We ran r2SCAN ΔSCF on r2SCAN+rVV10 geometries on a surface Ge atom (bonded to 3 Ge, and to Cl of the adsorbate; 0.6 Å below the adsorbate-free surface's top heavy atom) beside intact adsorbed TiCl4 on clean Ge(100)-p(2×2) surface with asymmetric dimers (θ = 0.78 nm⁻²) (remark: its lab check passed, but had no case like this; a 3p hole stands in for the 3d one) and found that its Ge 3d5/2 core ionization energy (relative to the vacuum level of the surface with no adsorbate, calibrated using one experimental peak) is 34.24 eV, its Ge 3d5/2 CLS relative to the substrate component is 0.44 eV, its Ge 3d5/2 BE shift from the substrate line (initial-state part only) is 0.32 eV and its ΔBE_final(Ge 3d5/2) vs. substrate peak is 0.12 eV.